Q: What does vdW-DF-C09 give for a (010)-oriented surface of CrMo4W4 in #69 (14.0 Å thick film) (remark: doubtful: it includes the strain energy of another functional's geometry)?
A: The surface energy per unit area is 3.89 J/m².

Task: estimate the r2SCAN result for the (10-10) surface of Pt3B2 in R-3c (3.4 Å film).
Answer: surface energy per unit area 1.38 J/m²

Task: estimate the WC result for a (010)-oriented surface of CsAsH2 in #8 (8.9 Å thick film) (remark: doubtful: it includes the strain energy of another functional's geometry).
Answer: surface energy per unit area 0.15 J/m²

Q: What does r2SCAN give for a (110)-oriented surface of CuNiY in #51 (9.4 Å thick film)?
A: The surface energy per unit area is 1.38 J/m².

Q: What does MACE-MPA-0 (machine-learned potential) give for the (100) surface of Pb4SnSe2Te3 in I4mm (6.7 Å film)?
A: The surface energy per unit area is 0.32 J/m².

Q: What does r2SCAN+SOC give for the (100) surface of Sc2MoSi2 in P4/mbm (13.3 Å film) (remark: doubtful: it includes the strain energy of another functional's geometry)?
A: The surface energy per unit area is 2.34 J/m².

Q: What does PBEsol+U give for a (11-20)-oriented surface of CrMgRbF6 in #149 (5.2 Å thick film) (remark: doubtful: it includes the strain energy of another functional's geometry)?
A: The surface energy per unit area is 0.75 J/m².

Task: estimate the TM result for a (100)-oriented surface of WYN3 in #40 (7.5 Å thick film) (remark: doubtful: it includes the strain energy of another functional's geometry).
Answer: surface energy per unit area 1.46 J/m²

In the lab, Se (P3121) shows a mean surface energy of 0.291 J/m² (sessile drop).
Task: estimate the WC result for a (111)-oriented surface of Se (selenium) in #221 (12.9 Å thick film).
Answer: surface energy per unit area 0.44 J/m²

Q: What does r2SCAN give for the (111) surface of PuRh3 in Pm-3m (6.8 Å film) (remark: doubtful)?
A: The surface energy per unit area is 1.86 J/m².

Q: What does HSE06 give for a (10-10)-oriented surface of Co5Ir in #189 (7.5 Å thick film) (remark: doubtful: it includes the strain energy of another functional's geometry)?
A: The surface energy per unit area is 1.11 J/m².

Task: estimate the PBEsol result for a (010)-oriented surface of Ag2H2F5 in #71 (4.8 Å thick film).
Answer: surface energy per unit area 0.14 J/m²